formula	symmetry	system	functional	result
BaMg4SnSb2	R-3m, No. 166	temperature: 300	Boltzmann equation in r2SCAN	mean lattice thermal conductivity at 300 K by the Boltzmann equation in r2SCAN 5.38 W/(m K); lattice thermal conductivity in its worst direction at 300 K by the Boltzmann equation in r2SCAN 4.51 W/(m K); ratio of the best direction's lattice thermal conductivity to the worst's at 300 K by the Boltzmann equation in r2SCAN 1.29; mean width of the phonons, as a share of their frequency, at 300 K by the Boltzmann equation in r2SCAN 0.95 %; share of the lattice thermal conductivity that is tunnelling between modes at 300 K by the Boltzmann equation in r2SCAN 1.82 %
HgZnTe2	Pna21	-	r2SCAN+rVV10	energy of formation -0.34 eV per atom